Computed values

r²SCAN+rVV10 predicts that strontium-doped HfO2 in the polar Pca2_1 phase, Sr on 3.12% of cation sites with compensating V_O on 1.56% of O sites (in-plane cell vectors of the polar phase's (111) plane scaled by +3% biaxial strain, own orientation of lowest energy, one special quasi-random Hf31SrO63 cell) has an average QTAIM atomic charge of Sr of 1.59 e, an average QTAIM atomic charge of Hf of 2.73 e and an average QTAIM atomic charge of O of -1.37 e.

r²SCAN+rVV10 predicts that tetragonal (P42/nmc) Hf0.5Zr0.5O2 with Sr on 3.12% of the cation sites and compensating vacancies on 1.56% of the O sites (clamped to the polar phase's (001) plane at 0% biaxial strain, in its own lowest orientation, one quasi-random Zr16Hf15SrO63 cell) (remark: the tetragonal cell is distorted, and is tetragonal only on average) has an average QTAIM atomic charge of Sr of 1.60 e, an average QTAIM atomic charge of Hf of 2.73 e, an average QTAIM atomic charge of Zr of 2.69 e and an average QTAIM atomic charge of O of -1.36 e.

r²SCAN+rVV10 gives polar orthorhombic (Pca21) HfO2 with Sr on 6.25% of the cation sites and compensating vacancies on 3.12% of the O sites ((111) film at +2% biaxial strain, one quasi-random Hf30Sr2O62 cell) (remark: the polar phase is strongly distorted) an average QTAIM atomic charge of Sr of 1.60 e, an average QTAIM atomic charge of Hf of 2.72 e and an average QTAIM atomic charge of O of -1.37 e.

r²SCAN+rVV10 gives strontium-doped ZrO2 in the polar Pca2_1 phase, Sr on 3.12% of cation sites with compensating V_O on 1.56% of O sites (in-plane cell vectors of the polar phase's (111) plane scaled by 0% biaxial strain, own orientation of lowest energy, one special quasi-random Zr31SrO63 cell) an average QTAIM atomic charge of Sr of 1.59 e, an average QTAIM atomic charge of Zr of 2.69 e and an average QTAIM atomic charge of O of -1.35 e.